## graphene-adsorbed SiH$_2$Cl$_2$ (free-standing sheet, no substrate), undissociated, 0.77 molecules/nm²
r²SCAN+rVV10 results
shortest nonbonded distance from adsorbate Cl to surface C: 3.56 Å
largest change in Si-Cl bond length on adsorption: 0.002 Å
largest change in Si-H bond length on adsorption: 0.000 Å